First-principles data

| crystal | symmetry | system | functional | remark | result |
|---|---|---|---|---|---|
| AgCu2SbSe4 | I-42m | - | PBEsol | - | formation energy -0.12 eV atom⁻¹ |
| Pb2MgSn2S5 | R-3m, no. 166 | - | vdW-DF3-opt1 | doubtful: it includes the strain energy of another functional's geometry | formation energy -0.78 eV atom⁻¹ |
| V2AgGa | P4/mmm | - | PBEsol+DMFT | - | calculated VBM–CBM gap 0.00 eV |
| VGe2 | I4/mmm | +1.8% shear strain between [001] and [110] | TASK | - | calculated VBM–CBM gap 0.00 eV |
| LaSc2F3At6 | Cm, no. 8 | - | BEEF-vdW | - | mean atomic volume 31.9 Å^3/atom |
| B5N4As | Imm2, no. 44 | - | HSE06 | - | mean atomic volume 7.1 Å^3/atom |
| Pt3Rh | Pm-3m, no. 221 | lattice parameters set to Mn3Rh values | PBEsol | without LO-TO splitting | top zone-centre optical mode 377 1/cm |
| Tl2SCl4IBr | I4mm, no. 107 | - | PBEsol | - | mean atomic volume 27.3 Å^3/atom |
| SbTe | I4/mmm | - | LDA | - | softest optical mode frequency at q = 0 (negative if unstable) 60.95 1/cm |
| Ti2WPt | Fm-3m | on the lattice of Ti2WCu | PBEsol | - | resistivity ρ at 300 K 11.8 μΩ cm |
| RhNi3Zn4 | P4/mmm | - | PBEsol | - | DOS near EF (about ±0.2 eV) 0.316 states/eV per atom; Hill shear modulus 66.91 GPa; VRH-averaged elastic modulus E 178.6 GPa; elastic stiffness constant C11 308.6 GPa; elastic stiffness constant C12 68.35 GPa; elastic stiffness constant C13 160.5 GPa |
| LiCaCl3 | R3c, no. 161 | - | HSE06 | - | bulk modulus B0 23 GPa |
| CsRbCdZn2O4 | Cm, no. 8 | - | DD-RSH-CAM | - | calculated VBM–CBM gap 4.07 eV |
| SbGaSSe2 | R3m, no. 160 | - | B3PW91 | - | calculated VBM–CBM gap 1.59 eV |
| Cu2YBiO6 | R3 | - | r2SCAN | doubtful | conduction-band effective mass 1.07 m_e |
| SiGe | Imm2, no. 44 | under biaxial strain of -2.4% in the (001) plane, other dimensions fixed | PET-OMat-S (machine-learned potential) | - | softest optical mode frequency at q = 0 (negative if unstable) 89.95 1/cm |